Computed values

- low quartz (silicon(IV) oxide), complex of a Sn substitutional on Si and a Zr substitutional on Si (Sn_{Si}–Zr_{Si}), charge +1, spin 1/2, about C1 symmetry, nucleus: Sn with 4 O at 1.90 to 2.01 Å, part of the defect, 2.01 Å from the atom with the most spin: r2SCAN on HSE06 geometries (remark: the isotropic part lacks core polarization) ¹¹⁹Sn isotropic hyperfine parameter 458 MHz, anisotropic ¹¹⁹Sn hyperfine coupling constant b (A∥ = a + 2b) 12.7 MHz
- rutile SnO2 (P42/mnm), Hg on Sn's site, charge -1, spin 1/2, about C2h symmetry, nucleus: Sn with 6 O at 2.03 to 2.08 Å, 3.74 Å from the atom with the most spin, mean of 4 alike: r2SCAN on HSE06 geometries (remark: rough, as it's sensitive to the k-mesh; the isotropic part lacks core polarization) ¹¹⁹Sn isotropic hyperfine parameter 14.9 MHz, anisotropic ¹¹⁹Sn hyperfine coupling constant b (A∥ = a + 2b) -4.35 MHz